DFT results

Formula & Case & Functional & Remark & Result \\
\hline
substrate-free HfO$_{2}$ film 5 cation layers thick, cut parallel to the (210) plane of the antipolar Pbca crystal & indexed on a 10.0 × 5.2 × 5.0 Å cell, bare & r2SCAN+rVV10 & this method missed its lab check & expansion (+) or contraction (−) of the 1–2 cation layer spacing relative to bulk (numbering starts at the face with the higher vacuum level) -10.1 %; expansion (+) or contraction (−) of the 2–3 cation layer spacing relative to bulk (numbering starts at the face with the higher vacuum level) 3.3 %; expansion (+) or contraction (−) of the 3–4 cation layer spacing relative to bulk (numbering starts at the face with the higher vacuum level) 5.8 %; expansion (+) or contraction (−) of the 4–5 cation layer spacing relative to bulk (numbering starts at the face with the higher vacuum level) -16.2 % \\
m-ZrO$_{2}$ (110) slab in vacuum (P21/c, 8 cation layers) & with 2 × (O replaced by 2 F) on each face per 39 Å² cell & r2SCAN+rVV10 & not checked against measurements & interlayer relaxation between cation layers 1 and 2 relative to the bulk (numbered from the surface, averaged over both faces) 3.9 %; interlayer relaxation between cation layers 2 and 3 relative to the bulk (numbered from the surface, averaged over both faces) -2.3 %; interlayer relaxation between cation layers 3 and 4 relative to the bulk (numbered from the surface, averaged over both faces) 2.1 %; interlayer relaxation between cation layers 4 and 5 relative to the bulk (numbered from the surface, averaged over both faces) -1.1 % \\
isolated slab with 8 metal-atom layers built from bulk P42/nmc Hf$_{0.5}$Zr$_{0.5}$O$_{2}$ in the (112) orientation & indexed on a 3.6 × 3.6 × 5.2 Å cell, Hf and Zr in alternate planes, with 3 HF taken up on each face per 37 Å² cell & r2SCAN+rVV10 & not checked against measurements; it may have no barrier to the lower form; only metastable & interlayer relaxation between cation layers 1 and 2 relative to the bulk (numbered from the surface, averaged over both faces) -5.3 %; interlayer relaxation between cation layers 2 and 3 relative to the bulk (numbered from the surface, averaged over both faces) 5.7 %; interlayer relaxation between cation layers 3 and 4 relative to the bulk (numbered from the surface, averaged over both faces) -0.5 %; interlayer relaxation between cation layers 4 and 5 relative to the bulk (numbered from the surface, averaged over both faces) 1.5 % \\